Compound & Symmetry & Functional & Effective mass of electrons [m₀] \\
\hline
Bi2MgTe4 & R-3m & r²SCAN+rVV10 & 0.26 \\
RuPSe & P21/c & DFT-r2SCAN & 1.30 \\
monoclinic Na2PaTe3 & C2/m & r²SCAN+rVV10 & 10.00 \\
triclinic C16H17BrClNO2 & P-1 & r²SCAN+rVV10 & 3.90 \\
monoclinic ReO3Cl & P2_1/c & r²SCAN+rVV10 & 5.70 \\
monoclinic TlRuV2O8 & C2/m & DFT-r2SCAN & 2.10 \\
rhombohedral Ca7SeCl12 & R-3 & r²SCAN+rVV10 & 0.98 \\
triclinic C42H18F8O4 & P-1 & r²SCAN+rVV10 & 7.00 \\
YP5O14 & C2/c & DFT-r2SCAN & 0.57 \\
orthorhombic Pr2GaSbO7 & Imma & DFT-r2SCAN & 0.36 \\
In2SnO5 & Cmcm & DFT-r2SCAN & 0.24 \\
trigonal Pa(SO4)2Br & P-3m1 & DFT-r2SCAN & 5.00 \\